## Mg2Ag4SiGeTe8 (C2)
DFT (PBE) results
remark: doubtful: it includes the strain energy of another functional's geometry
energy of mixing ΔE_mix (reference states: MgAg2GeTe4 and MgAg2SiTe4, both in space group I-4): 0.540 meV per atom